Simulation summary

At the CHGNet 0.3.0 (machine-learned potential) level, trigonal F<sub>6</sub>LiRu in P312 (under biaxial strain of +3% in the (11-20) plane, other dimensions fixed) shows a strain energy of 3.465 meV per atom and an average in-plane stress (σ<sub>xx</sub> + σ<sub>yy</sub>)/2 (tensile > 0) of 1.319 GPa.
At the PBEsol+DMFT level, V4ReCu3As4 in I4mm shows a calculated electronic band gap of 0.00 eV.